DFT results

r2SCAN+rVV10 run on single Zr atom adsorbed at a close-packed step of Ag(100) (remark: this method missed its lab check on barriers; the adatom is metastable, as it's lower once it enters or rearranges the surface; functionals disagree on its spin) finished: migration barrier on the upper terrace, by hopping = 0.568 eV, ledge diffusion barrier, hopping at the foot of the step = 0.316 eV, step-down diffusion barrier via the hopping mechanism, relative to the upper-edge site = 1.070 eV, ES barrier for descent by hopping, E_saddle(step) − E_saddle(terrace) = 0.635 eV, descent saddle-point energy for the exchange mechanism, relative to the upper-edge adsorption site = 0.209 eV, step-edge (Ehrlich–Schwoebel) barrier for interlayer exchange, descent saddle minus terrace saddle = -0.226 eV